{"compound": "MoVNb", "space_group": "I4mm", "method": "RPBE", "average volume per atom [A^3/atom]": 16.1}
{"compound": "FeB-type TiSi", "method": "LDA", "average volume per atom [A^3/atom]": 14.2}